First-principles data

1. HfZrO4 (Cmmm), Mg-on-Zr substitution, in the growth that favours it most, with chemical potentials relative to the elements of -4.85 eV for Mg and -9.04 eV for Zr: r2SCAN with HSE06 band edges (remark: the host itself is unstable; the chemical potentials are unsure; not checked against measurements) formation energy with Fermi level at valence band top (charge +1) 3.13 eV, formation energy with Fermi level at valence band top (charge -2) 5.07 eV, formation energy with Fermi level in mid gap -0.23 eV
2. bare Si(100) slab with p(2×2) dimer buckling, Hf atom (bonded to 4 I, and to 2 Si of the surface) of intact adsorbed HfI4, coverage 0.85 per nm²: r2SCAN ΔSCF on r2SCAN+rVV10 geometries (remark: not checked against measurements; less sure for a transition metal in a compound) initial-state part of the Hf 4f7/2 shift (relative to Hf bonded to 4 I in gaseous HfI4) -0.38 eV
3. clean GaAs(001)-β2(2×4), reaction GaCl3(g) → GaCl2* + Cl* (dissociative adsorption; GaCl2 goes to the Ga atom and Cl to the As atom) at a threefold atom at the trench's edge and the dimer atom that it bears (bare Ga and bare As), 2.55 nm² cell: ωB97M-V//r2SCAN+rVV10 (remark: r2SCAN+rVV10 missed its lab check on barriers; one fragment hasn't reached its own site; other bonds change too) reverse barrier 0.09 eV
4. zinc-blende SiC, vanadium-on-C substitution, charge +3, V relaxed off the site, like an interstitial beside a vacancy, no free-carrier scattering: HSE06 (partly with r2SCAN force constants) + T-matrix and Boltzmann transport (remark: the same calculation in r2SCAN missed its lab check on dopants that give free carriers; the defect's scattering is probably a little low; may not be converged in the phonon mesh; rough, as it's largely extrapolated to long waves) lattice thermal conductivity at 300 K (1e21 defects/cm³) 66.4 W/(m K)
5. amorphous SiO2 with 4.1 OH per nm², etch step (*O)2SiF2 + Cl2(g) → (*O)SiClF2 + *OCl (Cl2 breaking the Si-O back bond; once the site has reacted with 1 HF), at the Si that starts bonded to F at 1.57, F at 1.58, O at 1.61 and O at 1.61 Å, whose 1.61 Å bond breaks, 1.45 nm² cell: r2SCAN+rVV10 (remark: one patch of a glass that a learned potential made; one site of one small amorphous model; the surface is metastable, as it has a lower form; charges from the smooth valence density) total Bader charge of the atoms that came from the gas (at the transition state) -0.43 e, total Bader charge of the atoms that came from the gas (with the products adsorbed) -0.52 e
6. surface reaction Rh(CH2CHCH2)(CO)_ads → Rh(CO)_ads + CH2CHCH2_ads over Rh(211): r2SCAN+rVV10//rev-vdW-DF2 (remark: this method puts whole depositions too far uphill; the slab's lower magnetic state isn't used) reaction energy (each species adsorbed separately) -0.09 eV
7. *AlClF2 → *AlClF + *F on the Al/Rh-terminated RhAl(110) facet: rev-vdW-DF2 (remark: this method missed its lab check) activation barrier from the adsorbed reactant 0.64 eV, energy of the transition state relative to the gas-phase reactant -1.39 eV
8. gas-phase reaction SiCl3(NHMe) → SiCl3 + NHMe: a collision-limit estimate on r2SCAN-D4//PBE0-D3(BJ) (remark: not checked against measurements) log10 of an upper bound on the high-pressure rate constant in s⁻¹ (200 °C) -25.0, log10 of an upper bound on the high-pressure rate constant in s⁻¹ (300 °C) -17.3, log10 of an upper bound on the high-pressure rate constant in s⁻¹ (400 °C) -11.9
9. otherwise adsorbate-free Si(001) 2×1 surface with one Sb atom in the subsurface directly under the adsorption site, reaction Cl* + H* → HCl(g) (recombinative desorption) at neighbouring atoms of two dimers in one row (Si-Cl and Si-H), 2.36 nm² cell: transition-state theory on rev-vdW-DF2//r2SCAN+rVV10 (remark: r2SCAN+rVV10 missed its lab check on barriers; the products lie above the transition state; the saddle may be that of another motion) log10 of the rate constant of crossing the barrier in s⁻¹ (400 °C) -3.1, log10 of the rate constant of crossing the barrier in s⁻¹ (600 °C) 0.7, log10 of the rate constant of crossing the barrier in s⁻¹ (800 °C) 3.2, log10 of the rate constant of crossing the barrier in s⁻¹ (1000 °C) 4.8
10. underdense amorphous InGaZnO4 of density 5.53 g/cm³, Zn atom (bonded to 4 O at 1.92 to 2.07 Å), defect-free, quenched sample 7: HSE06 on r2SCAN geometries (remark: such values missed their lab check; a learned potential made the glass) quadrupole coupling C_Q of ⁶⁷Zn 21.1 MHz
11. dissociative electron attachment to gas-phase NbO2Cl yielding NbOCl⁻ + O: r2SCAN-D4//ωB97X-D3(BJ) (remark: not checked against measurements) thermochemical threshold energy at 0 K 5.18 eV
12. Ta3N5 (Cmcm), Ga-on-Ta substitution, on the 8f site with 6 N neighbours at a mean 2.09 Å: hybrid DFT (HSE06) (remark: this charge state isn't settled) distance from the Ga atom to its nearest neighbour, N (charge +2) 1.94 Å, displacement of the Ga atom from the lattice site (charge +2) 0.27 Å, distance from the Ga atom to its nearest neighbour, N (charge +1) 1.93 Å, displacement of the Ga atom from the lattice site (charge +1) 0.27 Å, distance from the Ga atom to its nearest neighbour, N (charge -2) 1.92 Å, displacement of the Ga atom from the lattice site (charge -2) 0.10 Å
13. model 2 of the SiO2/Si(110) interface, O atom (bonded to 2 Si at 1.61 to 1.62 Å with an angle of 120°; 3.3 Å from the defect's centre; 0.5 Å into the amorphous SiO2 from the interface) at a Si dangling bond (backed by three Si, a centre of the Pb family) (charge -1; 1.8 Å into the Si from the interface) in a stack: hybrid DFT (HSE06) (remark: one small model of the interface) intrinsic-atomic-orbital (IAO) charge of O (ground state) -0.90 e
14. gaseous SiMeCl3: PBE0-D3(BJ) Si-C distance (centre to ligand) 1.840 Å, Si-Cl distance (centre to ligand) 2.040 Å, intrinsic atomic orbital charge on the central Si 1.17 e, Bader charge on the central Si 2.91 e
15. the reactant complex of the gas-phase abstraction Ru(cymene)(chd) + H → Ru(cyclo[CH2CHCHCHCHCH])(cymene) + H2, doublet; chd: 1,3-cyclohexadiene, cymene: p-cymene: r2SCAN-D4//ωB97X-D3(BJ) (remark: not checked against measurements) enthalpy at 298 K relative to the separated reactants -95.1 kJ/mol
16. gas-phase reaction Zr(CH2Ph)(NMe2)3 → Zr(NMe2)3 + CH2Ph: a collision-limit estimate on ωB97M-V//PBE0-D3(BJ) (remark: not checked against measurements) log10 of an upper bound on the high-pressure rate constant in s⁻¹ (200 °C) -11.4, log10 of an upper bound on the high-pressure rate constant in s⁻¹ (300 °C) -5.9, log10 of an upper bound on the high-pressure rate constant in s⁻¹ (400 °C) -2.1
17. amorphous In-Zn-O with In:Zn = 1:1, O atom (bonded to 3 In and 1 Zn; 2.88 Å from the defect) at interstitial H (charge -1; as H on metal; nearest metals In at 1.8 Å, Zn at 2.3 Å, Zn at 2.6 Å, Zn at 2.7 Å and In at 3.2 Å): HSE06 on r2SCAN geometries (remark: such values missed their lab check; a learned potential made the glass; usually not the lowest form at this charge) quadrupole coupling C_Q of ¹⁷O -2.50 MHz
18. H at an interstitial site in amorphous In-Zn oxide (In:Zn = 1:2 at. ratio), mean over sites: HISS (remark: a learned potential made the glass; leaves out levels buried in the valence band, so may be too shallow; some of its traps are shallow in r2SCAN, and may ionise in a larger cell) filled Kohn-Sham level of H relative to the conduction band minimum (charge -1) -2.37 eV
19. one tungsten atom adsorbed on a 1T-phase HfS2 monolayer: transition-state theory on r2SCAN+rVV10 (remark: this method missed its lab check on barriers) rate per path of hopping in the easiest direction (25 °C) 3.6e-08 s⁻¹, rate per path of hopping in the easiest direction (100 °C) 0.00038 s⁻¹, rate per path of hopping in the easiest direction (250 °C) 15 s⁻¹, rate per path of hopping in the easiest direction (400 °C) 5200 s⁻¹
20. β-Si3N4(0001) with 6.0 NH2/nm² and 6.0 NH/nm², band of the N-H stretch of hydrogen-bonded NH bonded to two Si (one mode per cell) at the reacting site after the step N-HfCl3* + NH3 → N-HfCl2(NH2)* + HCl (earlier: HfCl4 binds at N-H and loses Cl as HCl), 1.5 nm² cell: r2SCAN+rVV10 (remark: the product may have lower forms) mean length of the stretching bonds 1.034 Å, Cartesian force constant between the bond's two atoms (along the bond) 32.3 eV/Å², hydrogen-bond length from H to N 1.82 Å
21. wurtzite AlN doped with 8.33% In on the cation sites, (0001) film at 0% biaxial strain, one quasi-random Al44In4N48 cell, uniform polarization reversal through the layered hexagonal structure: DFT (r2SCAN) (remark: not checked against measurements) switching barrier 476.6 meV per formula unit, energy of the reversed state relative to the start, with the dopants left in place 0.1 meV per formula unit, spontaneous polarization (half the charge switched along c) 132.2 μC/cm²
22. amorphous Ga2O3, Ga atom (bonded to 5 O at 1.88 to 1.99 Å), defect-free, quenched sample 2: LAK on r2SCAN geometries (remark: such values missed their lab check; a learned potential made the glass) quadrupole coupling C_Q of ⁷¹Ga 6.7 MHz
23. hafnon (HfSiO4), Si vacancy, net spin 2 μB at charge 0 and 1 μB at charge -1: DD-r2SCAN (remark: the same atoms are lower as another defect; such values missed their lab check) vertical emission energy if radiative (electron capture at charge 0) 3.86 eV, vertical photoionization energy (electron release from charge -1) 7.01 eV, vertical emission energy if radiative (hole capture at charge -1) 1.57 eV, vertical photoionization energy (hole release from charge 0) 4.72 eV
24. non-crystalline Ta2O5 with 4.7 surface OH groups per square nanometer, reaction Hf(NMe2)4 → HfC8H24N4(H2)* (in which the surface's O-H bond parts, with what it took from the surface in brackets; Hf(NMe2)4 = tetrakis(dimethylamido)hafnium) at a full inhibitor layer of bis(dimethylamino)dimethylsilane (bound by SiMe2(NMe2)2 + H* → SiC4H12N* + C2H7N; 3.1 per nm²), less one molecule per cell,, 1.27 nm² cell: optB88-vdW//r2SCAN+rVV10 (remark: not checked against measurements; a lower path may exist; from a constrained structure, not a true saddle; one patch of a glass that a learned potential made; the slab has a lower form) transition-state energy (relative to the separated reactants) -0.33 eV, activation barrier (from the adsorbed state) 0.78 eV
25. gas-phase reaction CH3Cl → CH3 + Cl: r2SCAN-D4//PBE0-D3(BJ) bond dissociation enthalpy at 298 K 334.4 kJ/mol
26. gas-phase dissociative ionization e⁻ + Ta(iPr)Cl4 → TaCl4⁺ + iPr + 2 e⁻: PBE0-D3(BJ)//ωB97X-D3(BJ) (remark: not checked against measurements) thermochemical threshold energy at 0 K 9.15 eV
27. amorphous oxide with a metal composition of In:Ga:Zn = 1:3:2, In atom (bonded to 6 O; to 5 O without the defect; 3.74 Å from the defect) at an O vacancy holding one H (charge +1; as H on metal; the missing O was bonded to 3 Ga and 1 Zn; nearest metals Ga at 1.8 Å, Ga at 2.2 Å, Ga at 2.3 Å, Zn at 2.3 Å and Ga at 2.9 Å): DFT (r2SCAN) (remark: not checked against measurements; a learned potential made the glass; without the cell's charged background, about 0.2 eV higher per unit of positive charge; with the core hole its sign may differ) initial-state In 1s binding-energy shift (relative to its element's mean in the defect-free film) 0.34 eV, initial-state In 1s binding-energy shift (relative to the same atom without the defect) 0.03 eV
28. H atom transfer from adsorbed CH3NH2 to the Si-terminated Mo3Si(110) surface, leaving CH2NH2*: RPBE//rev-vdW-DF2 activation barrier from the adsorbed reactant 1.63 eV, energy of the transition state relative to the gas-phase reactant 1.01 eV
29. single ruthenium adatom on Cu(111) whose surface layer is a quarter In: r2SCAN+rVV10 (remark: not checked against measurements; functionals disagree on its spin; the added element's arrangement is assumed) hopping diffusion barrier in the easiest direction 0.683 eV, barrier for exchange with a surface atom 0.936 eV
30. Ag_6 on graphene, lowest form found, unreacted with the surface: r2SCAN+rVV10 (remark: this method missed its lab check) binding energy per atom against isolated adatoms (positive if bound) 1.48 eV, energy per atom relative to the bulk metal 1.42 eV, binding energy per atom against free atoms (positive if bound) 1.75 eV, energy to split into adsorbed clusters of 4 and 2 atoms 2.32 eV, energy to split into adsorbed clusters of 3 and 3 atoms 2.81 eV
31. single copper adatom on W(110) whose surface layer is a quarter Cr: RPBE (remark: the same calculation in r2SCAN+rVV10 missed its lab check on metal adatoms; the slab's magnetism may be an artefact; the added element's arrangement is assumed) adsorption energy from the free atom (negative if bound) -3.151 eV
32. cubic In2O3, Hf-on-In substitution, in its lowest form at each charge: hybrid DFT (HSE06) (remark: not checked against measurements) change in formation energy at a hydrostatic volume change of -1.5% (charge +1, Fermi level at the valence band top) -17 meV, change in formation energy at a hydrostatic volume change of +1.5% (charge +1, Fermi level at the valence band top) 18 meV, change in formation energy at -2% biaxial strain in the (001) plane in the most favourable orientation (charge +1, Fermi level at the valence band top) 5 meV, change in formation energy at +2% biaxial strain in the (001) plane in the most favourable orientation (charge +1, Fermi level at the valence band top) 46 meV, change in formation energy at -1% strain under uniaxial stress along [110] in the most favourable orientation (charge +1, Fermi level at the valence band top) -3 meV, change in formation energy at +1% strain under uniaxial stress along [110] in the most favourable orientation (charge +1, Fermi level at the valence band top) 4 meV